Calculated properties

formula & symmetry & system & theory & remark & result \\
\hline
Ag$_3$Mo$_3$O$_9$(AsO$_4$) & #2 & - & HSE06 & - & calculated bandgap 3.21 eV \\
Co$_7$Ge(010) slab & #25 & - & r2SCAN & - & surface energy per unit area 1.94 J/m2 \\
DyMgPd & #189 & - & r2SCAN & - & bulk elastic modulus 77 GPa \\
wolframite-type MnMoO$_4$ & - & - & Boltzmann equation in r2SCAN+U & - & wave-like tunneling fraction of the lattice thermal conductivity at 300 K from the Boltzmann transport equation with r2SCAN+U 8.00 %; r2SCAN+U BTE mode-averaged phonon linewidth normalized by frequency at 300 K 2.40 % \\
Sc3AlN2 & P63/mmc & temperature: 300, mass of: Sc, mass: 178.5 & Boltzmann equation in r2SCAN, with Sc's mass set to 178.5 & - & average phonon linewidth-to-frequency ratio at 300 K from the r2SCAN Boltzmann transport equation with the mass of one element modified 3.10 %; wave-like tunneling fraction of the lattice thermal conductivity at 300 K from the Boltzmann transport equation in r2SCAN with the mass of one element altered 2.00 %; 4-phonon to total scattering rate ratio τ$_{4ph}$⁻¹/τ$_{tot}$⁻¹ for heat-carrying modes with one element's mass rescaled (phonon BTE, r2SCAN, 300 K) 13.0 %; mean free path above which phonons carry half of the heat at 300 K (Boltzmann transport equation, r²SCAN, altered mass for one element) 36.5 nm \\
Nb$_2$SiC & #194 & - & r2SCAN & - & average volume per atom 13.9 Å^3/atom \\
PbS2 & R-3m & wavelength: 355, thickness: 2000, diameter: 80, bias: 5, gap: HSE06, bands: semilocal, permittivity: 17 & HSE06, with r2SCAN's spin-orbit correction & with an input set by hand & calculated absorber energy bandgap (E$_g$) in the photodiode 0.87 eV \\
La2Pd3Si & Pmm2 & - & r2SCAN & - & E$_{form}$ -0.90 eV atom⁻¹ \\